Calculations on a sheet of In2TeSe with SCAN yield an electron affinity of 3.80 eV.
With PET-OMat-S (machine-learned potential), we obtain for In2GaAsSb2 [Imm2] a shear modulus (Hill average) of 22.61 GPa, a Young's modulus (Hill average) of 57.57 GPa, a Poisson's ratio (Hill average) of 0.273, a Vickers hardness (empirical estimate) of 3.414 GPa, a longitudinal speed of sound in a polycrystal of 3.677 km/s and a transverse speed of sound in a polycrystal of 2.055 km/s.
With AM05, we obtain for YSc2BN4 [Cm] (at 6 gigapascals) a mean electron effective mass of 0.72 m_e.
With GGA-PBEsol, we obtain for Cs2PbSnCl6 [P4/m] a mean electron effective mass of 0.23 m_e.